Computed values

formula & space group & system & theory & result \\
\hline
hexagonal FeInO$_3$ & - & (10$\bar{1}$0) slab & r2SCAN+U & E$_{surf}$ 1.2 J m⁻² \\
monoclinic RaBe(PO$_4$)F & Cc & - & r2SCAN+rVV10 & net magnetic moment μ 0.0 μB/atom \\
orthorhombic hafnium pentatelluride & Cmcm & (010) slab & vdW-DF3-opt2 & E$_{surf}$ 0.1 J m⁻² \\
rhombohedral calcium hafnate & R3c & - & HSE & calculated VBM–CBM gap 6.4 eV \\
trigonal MgGe$_4$O$_9$ & P321 & - & HSE & calculated direct gap E$_g$^dir 4.31 eV; calculated energy gap including spin-orbit interaction 4.25 eV \\
UWC2 & Pnma & (111) surface & r²SCAN & E$_{surf}$ 2.4 J m⁻² \\
hexagonal Ti$_2$GaN & P6$_3$/mmc & neutral $\mathrm{V_{N}}$ defect & r2SCANh & change in net magnetic moment per vacancy 0.00 μB \\
SrCuBi & P63/mmc & (0001) surface & RPBE & non-dissociative O$_2$ adsorption energy with the RPBE functional -3.62 eV \\
rhombohedral SrHfAs$_2$ & R$\bar{3}$m & (10$\bar{1}$4) slab & r²SCAN & E$_{surf}$ 0.6 J m⁻² \\
cubic Bi$_3$Al$_5$O$_{12}$ & Ia$\bar{3}$d & - & HSE & calculated direct gap E$_g$^dir 4.59 eV \\
ilmenite CoMnO$_3$ & - & - & r2SCAN+U & crystal density 5.55 g/cm3; energy above the convex hull of competing phases -7 meV/atom \\
orthorhombic Zr$_5$TiN$_6$ & Cmcm & (010) slab & the study of adsorption in HSE06 (starting from r2SCAN's structures) & DFT-HSE06 adsorption energy of atomic hydrogen -1.14 eV; DFT-HSE06 adsorption energy of atomic sulfur -3.24 eV; E$_{ads}$(H) − E$_{ads}$(S) (HSE06) 2.10 eV \\
MgHf23N12 & Pmm2 & - & r²SCAN & crystal density 12.94 g/cm3; energy above the convex hull of competing phases 62 meV/atom; cohesive energy per atom 7.00 eV per atom; DOS at E$_F$ 0.36 per eV per atom \\
monoclinic HfVO$_4$ & P2/c & - & r2SCAN+U & volume 10 Å3/atom \\
trigonal TiNb$_3$Sn$_2$C$_2$ & P3m1 & - & r²SCAN & elongation of the equilibrium crystal habit 1.1; flatness of the Wulff construction 1; Wulff-averaged surface energy 1.78 J m⁻²; E$_f$ of a 5 nm nanoparticle -0.344 eV per atom; ECS sphericity 0.95 \\
orthorhombic Zr$_2$SnSi$_3$ & C222$_1$ & - & r²SCAN & modulus of rigidity (G) 86 GPa; E 209 GPa \\